Q: What does HSE06 hybrid DFT give for tetragonal (P42/nmc) ZrO2 with S on 6.25% of the anion sites (Zr₃₂O₆₀S₄ supercell, zero stress) (remark: not checked against measurements; the tetragonal cell is distorted, and is tetragonal only on average)?
A: The calculated band-gap energy (counting any defect levels) is 4.0 eV.

Q: What does PBE0-D3(BJ)//ωB97X-D3(BJ) give for the gas-phase ion-pair formation e⁻ + NbMe5 → NbMe4⁺ + CH3⁻ + e⁻ (remark: not checked against measurements)?
A: The thermochemical threshold Eth(0 K) is 8.02 eV.

Q: What does r2SCAN meta-GGA give for wurtzite AlN with Mg on 8.33% of the cation sites and Hf on 8.33% of the cation sites ((0001) film at +2% biaxial strain, one quasi-random Al40Mg4Hf4N48 cell) (remark: the same calculation in r2SCAN+rVV10 missed its lab check)?
A: The electromechanical coupling coefficient k_t² is 18.1 %.

Task: estimate the transition-state theory on r2SCAN+rVV10 result for the hafnium adatom on graphene (remark: this method missed its lab check on barriers; assumes that the spin changes freely along the path; functionals disagree on its spin).
Answer: site-to-site jump frequency per path along the easiest direction at 25 °C 2.8e+06 s⁻¹, site-to-site jump frequency per path along the easiest direction at 100 °C 5.4e+07 s⁻¹, site-to-site jump frequency per path along the easiest direction at 250 °C 1.6e+09 s⁻¹ and site-to-site jump frequency per path along the easiest direction at 400 °C 1e+10 s⁻¹